| Compound | Space group | Case | Theory | CTE anisotropy Δα (max − min over a, b and c) between 300 K and 1200 K, from MD using a universal MLIP [ppm/°C] |
|---|---|---|---|---|
| NiCu4O5 | Pmmn | temperature: 1200 | PET-OMat | 37.6 |